crystal; space group; case; functional; result
ordered GeTe0.5Se0.5; Pm, monoclinic; H at an interstitial site; r2SCAN+rVV10, against HSE06's band edges; ΔE_form(H_i, q = +1) at the VBM 1.88 eV
Ba2SiTe4(10-1) slab; P21/m, monoclinic; -; DD-RSH-CAM, as a correction to r2SCAN+rVV10; "E_vac − E_VBM (DD-RSH-CAM) 4.53 eV; depth of the DD-RSH-CAM conduction band minimum below the vacuum level 2.46 eV"